{"formula": "pyrite-type RhSe2", "sg": "#205", "case": "r2SCAN structure", "xc": "HSE06 + Boltzmann transport with a constant mean free path", "remark": "not checked against measurements", "three-axis average of the transverse orbital MR at a field-mean free path product of 100 T nm [%]": 2.2, "three-axis average of the transverse orbital MR at a field-mean free path product of 1000 T nm [%]": 38, "orbital LMR at B × MFP = 100 T nm (mean of three axes) [%]": 1.0, "orbital LMR at B × MFP = 1000 T nm (mean of three axes) [%]": 20}
{"formula": "Ni3Sn2", "sg": "#62", "case": "r2SCAN structure, axes b < a < c", "xc": "PBEsol + Boltzmann transport with a constant mean free path", "remark": "not checked against measurements", "three-axis average of the transverse orbital MR at a field-mean free path product of 100 T nm [%]": 4.6, "three-axis average of the transverse orbital MR at a field-mean free path product of 1000 T nm [%]": 85, "orbital LMR at B × MFP = 100 T nm (mean of three axes) [%]": 2.4, "orbital LMR at B × MFP = 1000 T nm (mean of three axes) [%]": 34}